AgClInN (R3m, rhombohedral) | optB88-vdW | atomic volume: 18.1 Å³ per atom
As3Nb4P (P1, triclinic), P1 ordering, 38% unlike pairs | DFT (PBEsol) | atomic volume: 16.7 Å³ per atom